Computed values

r²SCAN gives a nearest-neighbor Ga<sub>Zr</sub>–C<sub>O</sub> pair in baddeleyite (zirconia) (charge +3, at a 3-fold site of O, C1 symmetry, atom: the defect's C, with 2 O and 1 Ga as neighbours) an on-site force constant (stiffest axis, with all other atoms held) of 64.6 eV/Å², an on-site force constant (middle axis, with all other atoms held) of 60.7 eV/Å² and an on-site force constant (softest axis, with all other atoms held) of 10.2 eV/Å².

LAK on r2SCAN geometries gives a Zn atom (bonded to 4 O; 3.98 Å from the defect) at an O vacancy (charge 0; the missing O was bonded to 3 Ga; nearest metals Ga at 1.3 Å, Ga at 1.8 Å, Ga at 2.9 Å, Zn at 3.4 Å and Ga at 3.5 Å) in amorphous GaZnO_x (Ga/Zn = 2/1) (remark: such values missed their lab check; a learned potential made the glass; includes a lasting rearrangement of the glass; the sign means little, as η is near 1) a quadrupole coupling C_Q of ⁶⁷Zn of 24.2 MHz.

r2SCAN with HSE06 band edges gives W<sub>Al</sub> in magnesium aluminate spinel a highest stable charge of 3 e and a lowest stable charge of -1 e.

rev-vdW-DF2 gives out-diffusion of Si toward the Al-terminated γ-TiAl(110) surface (indices of the four-atom cell, 1.5 Si atoms/nm², from its most stable site up to 2.15 Å deep to that on the surface) (remark: not checked against measurements; a whole plane shifted sideways, so it may depend on the slab's size; metastable, as a structure with a displaced host atom lies over 1 eV lower; a lower route may have been missed; the saddle leads to a state with a displaced host atom; not the effective barrier, as the route passes a lower minimum that would trap the atom) an energy of the saddle point relative to the starting site (without zero-point energy) of 0.00 eV.

r2SCAN+rVV10 on rev-vdW-DF2 geometries gives an ordered monolayer of the phosphonic acid C7H9O3P (R-PO(OH)2 → RPO3H* + H*, R = benzyl, H* on a surface anion) on clean AlN(10-10) surface (molecular coverage 3.24 nm⁻², 1 per periodic cell) (remark: not checked against measurements; protons moved, so the layer isn't quite the equation's product) a reaction energy per molecule (from the uncoated surface and the gas, negative if favourable) of -7.35 eV.

RPBE gives a hollow-site C adatom dangling bond backed by three Si near the SiO<sub>2</sub>/4H-SiC interface on the polar faces (model 3) (0.5 Å into the amorphous SiO2 from interface 1, the Si face, (0001), of 4H-SiC against SiO2, total charge 0, reaction: C• + H2 → C-H + H) (remark: one path at one site in one model; the reactants have a lower arrangement; the products have a lower arrangement; the same calculation in HSE06 missed its lab check) a reaction energy (final less initial state) of -0.27 eV.

rev-vdW-DF2 predicts that SiClI* → SiCl* + I* on the Sc/Si-terminated ScSi(010) surface (lattice constants c < a < b) has a Si-I distance in the transition state (breaking bond) of 3.23 Å, a magnitude of the transition state's imaginary frequency (rigid slab) of 57 cm-1, a net Bader charge on the adsorbate in the transition state of -1.33 e and a zero-point correction to the forward barrier of -0.01 eV.

LDA predicts that polar Pca2₁ HfO<sub>2</sub> containing Y on 6.25% of cation sites together with compensating O-site vacancies on 1.56% of O sites ((001) film with ε<sub>xx</sub> = ε<sub>yy</sub> = -1% in the film plane, one Hf<sub>30</sub>Y<sub>2</sub>O<sub>63</sub> SQS supercell, all polar units switched together via the tetragonal phase) (remark: not checked against measurements) has a switching barrier of 59.9 meV per formula unit, an energy of the reversed state relative to the start, with the dopants left in place of 17.6 meV per formula unit and a spontaneous polarization (half the charge switched along c) of 53.9 μC/cm².

HSE06 on r2SCAN geometries gives an O atom (bonded to 1 In, 1 Ga and 1 Zn; 2.67 Å from the defect) at an O vacancy with one H 2.2 Å away (charge -1; as H on metal; the missing O was bonded to 2 Ga and 1 Zn; the metals nearest to the vacant site are Ga at 1.6 Å, Zn at 1.7 Å, Ga at 2.7 Å, Zn at 3.1 Å and Zn at 3.2 Å) in amorphous In-Ga-Zn oxide (In:Ga:Zn = 1:1:2) (remark: such values missed their lab check; a learned potential made the glass; metals trap two of the electrons, and in HSE06 such forms are almost never as stable as charge +1; includes a lasting rearrangement of the glass) a quadrupole coupling C_Q of ¹⁷O of 4.39 MHz.

LAK ΔSCF on r2SCAN geometries gives a Zn atom (with a share of the trapped electrons; neighbours O at 2.02, 2.06 and 2.14 Å; nearest metal In at 2.59 Å; 3.03 Å from the defect) at an O vacancy holding one H (charge -1; as H on metal; the missing O was bonded to 1 In, 1 Ga and 1 Zn; nearest metals Ga at 1.8 Å, Zn at 2.1 Å, In at 2.6 Å, Zn at 3.0 Å and Ga at 3.2 Å) in amorphous In-Ga-Zn oxide (In:Ga:Zn = 1:2:1) (remark: not checked against measurements; a learned potential made the glass; it may ionize in a larger cell; metals trap two of the electrons, and in HSE06 such forms are almost never as stable as charge +1; without the cell's charged background, about 0.2 eV higher per unit of positive charge) a core-level Zn 2p binding-energy shift (relative to its element's mean in the defect-free film) of -0.38 eV.

optB88-vdW//rev-vdW-DF2 gives Si<sub>3</sub>H<sub>8</sub>* → SiH<sub>3</sub>SiH<sub>2</sub>SiH<sub>2</sub>* + H*, Ni/Si-terminated NiSi(111), 1.9 Me-amd nm⁻² precoverage (1.54 nm² cell, Me-amd: N,N'-dimethylacetamidinate) (remark: the same calculation in rev-vdW-DF2 missed its lab check on clean surfaces' barriers; the layer rearranges into a higher form than its reference, and a lower one may exist; the search may have missed a lower arrangement of the layer; the saddle is mainly another motion than the bond's breaking; a reactant or product has no intact minimum) an energy of the transition state relative to the gas-phase reactant of -0.31 eV.

r²SCAN gives Si-site Ga impurity at the basal 90° Shockley partial dislocation with C core in SiC (silicon carbide) in P6<sub>3</sub>mc (4H polytype, Burgers vector 1/3⟨1-100⟩, line along ⟨11-20⟩, glide plane (0001), core structure: glide set, with the single-period reconstruction, one defect per 12.3 Å of line) (remark: not checked against measurements) a transition level above the bulk valence band (0/-1, in the bulk) of 0.13 eV.

HSE06 gives extra O atom at an interstitial site near the amorphous HfO<sub>2</sub>/amorphous SiO<sub>2</sub> interface (host a-HfO<sub>2</sub>, depth from interface 1: 5.3 Å, bonded neighbors: 2 O at q = +2, 3 Hf at q = -2) (remark: one site in one model; the defect moves or rebonds away from this site; not converged with the cell's size; this method missed its lab check; includes rebonding) a mass-weighted displacement ΔQ between the charge states (+2/0) of 26.3 amu^½ Å.

r2SCAN molecular dynamics predicts that one impact of a neutral 25 eV Ar atom on hydroxylated monoclinic HfO2(-111), with 2.3 terminal OH and 2.3 bridging OH per nm², after 4.6 exchanges per nm² of OH for Cl (incident along the normal, aimed at a point 0.1 Å from the highest Hf atom, on a line that passes 1.97 Å from Cl 1.2 Å above the top and 0.10 Å from Hf 0.3 Å below the top, slab at 0 K, depths below the host's highest atom, negative above it) (remark: one trajectory, not a mean) has a distance from the projectile to its nearest atom (at 36.3 fs) of 1.68 Å, a distance from the projectile to its nearest atom (at 47.8 fs) of 2.53 Å, a distance from the projectile to its nearest atom (at 57 fs) of 2.92 Å, a distance from the projectile to its nearest atom (at 66 fs) of 3.37 Å and a distance from the projectile to its nearest atom (at 75.1 fs) of 3.89 Å.

HSE06 gives a nearest-neighbor v<sub>O</sub>–La<sub>Zr</sub> pair in ordered Hf<sub>0.5</sub>Zr<sub>0.5</sub>O<sub>2</sub> in Pc (O site, 1 Hf + 2 Zr neighbours at a mean 2.11 Å, net moment 1 μB at charge +2 and 0 μB at charge +1) a mass-weighted displacement ΔQ between the charge states (+2/+1) of 3.12 amu^½ Å and a largest displacement of an atom between the charge states (+2/+1) of 0.27 Å.

PBEsol ΔSCF on r2SCAN+rVV10 geometries gives a Fe atom (in CHFeO2; bonded to 2 O, and to 2 O of the surface) of the adsorbed product of the step O-Fe(C5H5)* + HCOOH → O-Fe(O2CH)* + CpH (earlier: FeCp2 binds at O-H and loses Cp as CpH) on silanol-terminated SiO<sub>2</sub> (α-cristobalite, (101) face) with 4.9 single ≡Si–OH sites per nm² (surface concentration Γ = 0.61 nm⁻²) (remark: its lab check passed, but had no case like this; its calibration, in a metal, may not carry over; the product may have lower forms; less sure, as electrons probably drifted into a level that the hole pulls down; about the mean of a spin-split line; functionals disagree widely; less sure for a transition metal in a compound) a core-level Fe 2p3/2 binding energy (from the vacuum level of the adsorbate-free surface, calibrated to one measured line) of 715.35 eV.

r2SCAN+rVV10 gives the band of the umbrella of SiH3 bonded to Si (2 modes per cell) at the reacting site after the step Si2H6(g) → SiH3* + SiH3* (at the two atoms of one dimer (bare Si and bare Si)) on otherwise H-covered Si0.75Ge0.25(001)-2×1 (2.4 nm² cell) (remark: not checked against measurements; the product may have lower forms) an infrared intensity (per cell, field normal to the surface) of 200 km/mol.

rev-vdW-DF2 with HSE06 band edges predicts that Gd on Ta's site in ferroelectric LiTaO3 in R3c (with the pure elements as reservoirs) (remark: the guest's 4f shell is frozen; not checked against measurements) has a formation energy with Fermi level in mid gap of 2.05 eV and a most stable charge with Fermi level in mid gap of -2 e.

rev-vdW-DF2 gives the reaction ScCp2Cl* → ScCp2* + Cl* on Al/Sc-terminated Al3Sc(111) precovered with 2.5 (Cp) per nm² (2.03 nm² surface supercell) (remark: the surface itself rearranges) a Sc-Cl distance in the transition state (breaking bond) of 3.77 Å, a magnitude of the transition state's imaginary frequency (rigid slab) of 27 cm-1, a net Bader charge on the adsorbate in the transition state of -0.36 e and a zero-point correction to the forward barrier of -0.01 eV.

HSE06 predicts that a regular Ge-Ge bond near the Ge(001)/GeO<sub>2</sub> interface (nitrided GeO<sub>2</sub>) (1.1 Å into the Ge from interface 2, at a site bonded to 3 Ge + 1 N) (remark: one site in one model; one charge is only metastable; this method missed its lab check; includes rebonding) has a mass-weighted displacement ΔQ between the charge states (+2/0) of 13.8 amu^½ Å.

ωB97M-V/C-PCM//B3LYP-D4 predicts that the aqueous cleavage of the Si-N bond of Si(NHSiH3)2F-NHSiH3 (a cluster model of silicon nitride) by water (helped by H2SO4) (3 further explicit waters, etchant at 1 mol/L, its parts already together, associative path) (remark: this method missed its lab check; the change with temperature is unreliable; another of the molecules may react from a side branch more easily; ωB97M-V's Si-N barriers are far below those from measured etch rates) has a log10 of the Eyring rate per bond in s⁻¹ (80 °C, 1 mol/L of preassociated etchant) of 3.7 and a log10 of the Eyring rate per bond in s⁻¹ (160 °C, 1 mol/L of preassociated etchant) of 3.4.

rev-vdW-DF2//r2SCAN+rVV10 gives the reaction OH* + H* → H2O(g) (recombinative desorption) at an adatom and the nearest rest atom (N-H and Ga-OH) on otherwise H-terminated GaN(0001)-(2×2) with N adatoms (surface cell area 1.05 nm²) (remark: not checked against measurements; other bonds change too) a reaction energy (to the separated products) of 3.28 eV, a reaction energy (to the adsorbed products, before desorption) of 0.00 eV and a desorption energy of the gaseous product of 3.28 eV.

transition-state theory on rev-vdW-DF2 on r2SCAN+rVV10 geometries gives one Kr atom in non-crystalline Sc<sub>2</sub>O<sub>3</sub> (remark: not checked against measurements; a learned potential made the glass; uncertain by an order of magnitude or more; a real film may be far more permeable; in some cells a lower path may be missing, or counted from a lower form of the glass, or one of the path's saddles is unconfirmed, so the barrier may be too low) a log10 of the permeability in mol/(m s Pa) (dilute gas, 25 °C, median over 5 cells) of -112.7, a log10 of the permeability in mol/(m s Pa) (dilute gas, 200 °C, median over 5 cells) of -76.3 and a log10 of the permeability in mol/(m s Pa) (dilute gas, 400 °C, median over 5 cells) of -57.9.

LAK on r2SCAN geometries predicts that a Zn atom (bonded to 4 O; 3.10 Å from the defect) at interstitial H (charge +1; as a hydroxyl; nearest metals Ga at 2.4 Å, Ga at 2.6 Å, Ga at 2.8 Å, In at 3.1 Å and Zn at 3.1 Å) in amorphous phase of In-Ga-Zn-O with 2:1:1 cation stoichiometry (remark: such values missed their lab check; a learned potential made the glass) has a quadrupole coupling C_Q of ⁶⁷Zn of -28.2 MHz.

harmonic transition-state theory on r2SCAN+rVV10//rev-vdW-DF2 gives the reaction Rh(C2H4)2(acac)* → Rh(CH3C(O)CHC(CH2)O)(C2H4)2* + H* on Rh(111) precovered with 10.2 Si per nm² (1.57 nm² cell, acac: acetylacetonate) (remark: the same calculation in rev-vdW-DF2 missed its lab check on clean surfaces' barriers; the surface itself rearranges; the slab's lower magnetic state isn't used; may be too fast, as any rise to the separated fragments isn't counted) a log10 of the reaction probability per collision from the gas (300 °C) of 0.0.

ωB97M-V/SMD//B3LYP-D4 predicts that the aqueous-phase intermediate in acid hydrolysis of the Al-P bond of cluster Al(OH)<sub>2</sub>(H<sub>2</sub>O)-PH<sub>2</sub> (AlP model) with H<sub>3</sub>O⁺ (3 further explicit waters, etchant at 1 mol/L, hydrolysis; at this point: with the bond whole and no new group other than water on the metal) has a Al-P Wiberg bond order (bond to the leaving group) of 0.38, an intrinsic atomic orbital charge on the central Al of 1.45 e and an intrinsic atomic orbital charge on the leaving P of 0.19 e.

r2SCAN ΔSCF on r2SCAN+rVV10 geometries gives a Cl atom (in Cl3Mo; bonded to Mo, and to Ti of the surface; one of 2 alike) of reacted MoCl5 (split into Cl3Mo (on Si and Ti) and 2 × Cl (on Ti)) on pristine C54 TiSi<sub>2</sub>(001) (surface concentration Γ = 0.64 nm⁻²) (remark: its lab check passed, but had no case like this; the thin slab distorts; the surface is metastable, as it has a lower form; may be in another magnetic state; other products may be lower) a core-level Cl 2p3/2 binding energy (from the Fermi level, calibrated to one measured line) of 198.61 eV.

r2SCAN+rVV10 predicts that zinc blende AlN with Be on 12.5% of the cation sites and Ge on 12.5% of the cation sites (stress-free, one quasi-random Al36Be6Ge6N48 cell) (remark: the same calculation in HSE06 missed its lab check) has a theoretical band gap (counting any defect levels) of 3.30 eV.

HISS gives a nearest-neighbor v<sub>O</sub>–N<sub>O</sub> pair in monoclinic gallium oxide (O sites with 3 Ga ligands, mean bond length 1.91 Å, and 4 Ga ligands, mean bond length 2.01 Å, net spin moment 0 μB when the charge is +1 and 1 μB when it is 0, metastable geometry at charge +1) (remark: one charge is never the lowest (negative U); one vibration describes it poorly; from an extrapolated curve; such barriers missed their lab check, and real ones can be far lower) a classical capture barrier from the configuration-coordinate curves (electron capture at charge +1) of 0.21 eV and a Marcus capture barrier (electron capture at charge +1) of 0.12 eV.

HSE06-D3(BJ) gives the band of the C-C stretch of CH bonded to two C and Ru (the lower in wavenumber of 2 such; one mode per cell) at the reacting site after the step N-H* + RuCp2 → N-Ru(C5H5)* + CpH on β-Si3N4(0001) with 6.0 NH2 and 6.0 NH per nm² (1.5 nm² cell) (remark: not checked against measurements; the product may have lower forms) an infrared intensity (per cell, field normal to the surface) of 8.1 km/mol.

HSE06 gives Al on Si's site next to a vacancy of O in ZrSiO4 in I41/amd (charge +2, spin 1/2, about C1 symmetry, nucleus: Zr with 8 O at 2.11 to 2.31 Å, 2.18 Å from the atom with the most spin) (remark: the isotropic part is numerically unsure by about 3 MHz; the isotropic part lacks core polarization) a principal ⁹¹Zr hyperfine value (smallest in size) of 9.70 MHz, a principal ⁹¹Zr hyperfine value (middle in size) of 11.5 MHz and a principal ⁹¹Zr hyperfine value (largest in size) of 12.9 MHz.

rev-vdW-DF2 gives cyclo[CCHCHCHCH] adsorbed on the Ir(111) surface bearing 3.9 N per nm² (1.03 nm² surface supercell) a shortest bond from adsorbate C to surface Ir of 2.01 Å, a longest C-C bond length within the adsorbate of 1.47 Å and a C-H bond length within the adsorbate of 1.09 Å.